With r²SCAN, we obtain for trirutile-type lithium hexafluorogermanate a theoretical widest gap near the Fermi level of 7.249 eV and a theoretical gap between filled and empty levels of 7.249 eV. Calculations on a neutral zinc-on-cadmium antisite defect in CdMgO$_{4}$Zn$_{2}$ in I$\bar{4}$2m, no. 121 (periodic cell with 32 atoms) with GW (G0W0 from r²SCAN) yield a theoretical widest gap near the Fermi level of 2.465 eV and a theoretical gap between filled and empty levels of 2.465 eV. With HSE12, we obtain for B5N3P2 in R3m a theoretical widest gap near the Fermi level of 1.100 eV and a theoretical gap between filled and empty levels of 1.100 eV. Calculations on a substitutional copper impurity at the cadmium site in CdMg$_{2}$Te$_{4}$Zn in Amm2, no. 38 (1 in every 4 substituted) with r²SCAN+D4 yield a theoretical widest gap near the Fermi level of 1.708 eV and a theoretical gap between filled and empty levels of 0.000 eV.